DFT results

compound; functional; result
C–Si in Al18Ga18N36; HSE06 multiphonon capture (equal parabolas, linear coupling) plus radiative capture; common logarithm of the hole capture coefficient Ch -6.52 cm³/s
mercury–sulfur complex in Al₁₂Ga₂₄N₃₆; VASP (PBE+U); "common logarithm of the hole capture coefficient Ch -6.83 cm³/s; rate coefficient for radiative electron capture 3.63 10⁻¹³ cm³/s"
Li–O in Al20Ga16N36; HSE06 multiphonon capture (equal parabolas, linear coupling) plus radiative capture; common logarithm of the hole capture coefficient Ch -6.06 cm³/s